{"compound": "cubic ordered Mg₀.₇₅Zn₀.₂₅O", "space_group": "#215", "method": "HSE06+BSE", "n(589 nm) with excitonic effects": 1.892}
{"compound": "Cu2SnTe3", "space_group": "Imm2", "system": "+3% biaxial strain in the (010) plane, other dimensions held", "method": "r2SCAN meta-GGA", "average distance from each atom to its closest neighbor [angstrom]": 2.655, "minimum distance from Cu to its nearest neighbors [angstrom]": 2.618, "maximum distance from Cu to its first-shell neighbors [angstrom]": 2.639}
{"compound": "CdI2-type HfS₂", "method": "GW (G0W0 from PBE)", "theoretical band-gap energy [eV]": 2.16, "experiment": "band gap 1.96 eV (indirect)"}
{"compound": "orthorhombic HfVPt₂", "space_group": "#74", "method": "DFT (PBEsol)", "remark": "doubtful: the cell and its end members may not have kept one structure", "HfPt–VPt mixing energy (P4/nmm endmembers as reference) [meV per atom]": 53.90}
{"compound": "hexagonal LaGaAl", "space_group": "#187", "method": "HSE06 hybrid DFT", "ΔE_f [eV atom⁻¹]": -0.71}
{"compound": "trigonal MoVS₂Se₂", "space_group": "#156", "method": "optB86b-vdW", "electronic DOS in a window of about ±0.2 eV centered on the Fermi energy [states/eV per atom]": 0.309, "spin polarisation near the Fermi level [%]": -36.99, "largest single-site spin moment (m_max) [Bohr magnetons]": 0.728}
{"compound": "trigonal Na₂PbS₂", "space_group": "#164", "method": "PET-MAD-S 1.6 (machine-learned potential)", "ΔE_f [eV atom⁻¹]": -1.05}
{"compound": "rhombohedral YOI", "space_group": "#166", "method": "r2SCAN+D3(BJ)-ATM", "mean atomic volume [Å^3/atom]": 23.6}
{"compound": "Ti3AlN4", "space_group": "Pm-3m", "method": "r2SCAN meta-GGA", "K_0 [GPa]": 286}
{"compound": "tetragonal CaLa₂Zn₃", "space_group": "#123", "method": "DFT (PBEsol)", "electronic DOS in a window of about ±0.2 eV centered on the Fermi energy [states/eV per atom]": 0.802, "Hill shear modulus [GPa]": 25.25, "Hill-averaged Young's modulus [GPa]": 63.85, "elastic modulus C11 [GPa]": 63.84, "elastic modulus C12 [GPa]": 37.81, "elastic modulus C13 [GPa]": 33.10}
{"compound": "Cs2RbKCl2F2", "space_group": "P2/m", "method": "r2SCAN+D3(BJ)", "mean atomic volume [Å^3/atom]": 31.9}
{"compound": "monoclinic Cs₂HSeI", "space_group": "#11", "method": "r2SCAN meta-GGA", "mean atomic volume [Å^3/atom]": 44.1}
{"compound": "monoclinic BaGaH₅", "space_group": "#4", "method": "rVV10", "theoretical band-gap energy [eV]": 3.11}
{"compound": "rhombohedral ordered Mg₀.₂Cd₀.₈Se", "space_group": "#160", "method": "HISS", "K_0 [GPa]": 54}
{"compound": "trigonal In₂Al₄P₃As₃", "space_group": "#156", "system": "+1% (0001) biaxial strain", "method": "DFT (PBEsol)", "remark": "without LO-TO splitting", "highest Γ-point phonon frequency [1/cm]": 445}
{"compound": "monoclinic Ba₂CaAl₂As₄", "space_group": "#12", "method": "AM05", "theoretical lowest direct band-gap energy E_dir [eV]": 0.338}
{"compound": "ZrTi3Ge2", "space_group": "I4mm", "method": "r2SCAN+D3(BJ)-ATM", "electronic DOS in a window of about ±0.2 eV centered on the Fermi energy [states/eV per atom]": 0.933}
{"compound": "CdAlPSe", "space_group": "R3m", "system": "on the lattice of CdAlAsSe", "method": "HSE06 hybrid DFT", "theoretical band-gap energy [eV]": 2.11}
{"compound": "tetragonal Ir₃Li", "space_group": "#123", "method": "r2SCAN meta-GGA", "ρ(300 K) [uOhm cm]": 10.8}
{"compound": "orthorhombic FePb₂", "space_group": "#69", "method": "PBEsol+DMFT", "long-time d-shell moment in the paramagnet (maximum over sites) [Bohr magnetons]": 2.073, "highest instantaneous on-site magnetic moment of the d electrons [Bohr magnetons]": 2.457}
{"compound": "tetragonal ZnZr₂Sn", "space_group": "#139", "method": "MACE-MPA-0 (machine-learned potential)", "frequency of the lowest Γ-point optical mode (negative values denote imaginary frequencies) [1/cm]": 113.9}
{"compound": "monoclinic SbPSSe₂", "space_group": "#8", "method": "CAM-B3LYP", "remark": "doubtful: it includes the strain energy of another functional's geometry", "P₂SSe₂–Sb₂SSe₂ mixing energy (C2/m endmembers as reference) [meV per atom]": 40.81}
{"compound": "tetragonal ordered NiAl₀.₅Ga₀.₅", "space_group": "#123", "method": "HSE06 hybrid DFT", "electronic DOS in a window of about ±0.2 eV centered on the Fermi energy [states/eV per atom]": 0.291, "average electron speed at the Fermi level [10⁵ m/s]": 9.443}
{"compound": "BeZnTe2", "space_group": "Pmn21", "system": "-2.4% uniaxial strain along [001]", "method": "r2SCAN meta-GGA", "energy difference ΔE with respect to the unstrained lattice [meV per atom]": 2.689, "uniaxial stress (tension positive) [GPa]": -1.377}